DFT results

Ti0.6Ba0.4O1.6/4H-SiC stack | r²SCAN (remark: a learned potential made the glass) | gate insulator density ρ_ins: 4.185 g/cc | electronic dielectric constant of the gate insulator: 3.694